First-principles data

1. V2CoNiSi2 (P-4m2, no. 115), tantalum replacing vanadium, site fraction 1/8: GGA-PBE total spin moment per cell 3.099 μ_B, maximum local spin moment 0.530 μ_B